Simulation summary

With DFT (r2SCAN), we obtain for a Ga atom (bonded to 4 O; to 5 O without the defect; 3.95 Å from the defect) at an O vacancy (charge +2; the missing O was bonded to 1 In, 1 Ga and 1 Zn; nearest metals In at 2.2 Å, Ga at 2.4 Å, Zn at 2.7 Å, Zn at 2.8 Å and In at 3.2 Å) in amorphous InGaZnO4 (remark: not checked against measurements; a learned potential made the glass; without the cell's charged background, about 0.2 eV higher per unit of positive charge; with the core hole its sign may differ) a Ga 1s binding energy shift without final-state effects, relative to the Ga average in the defect-free film of -0.17 eV and a defect-induced initial-state shift in the Ga 1s binding energy of the same atom of -0.17 eV.